{"compound": "body-centered cubic W(100) with one adsorbed F atom in each surface cell", "system": "161 Å² surface cell", "method": "DFT (r2SCAN)", "remark": "the bare face reconstructs in this cell", "mean W-F bond length at the interface with the substrate, added-atom bonds only [Å]": 1.89}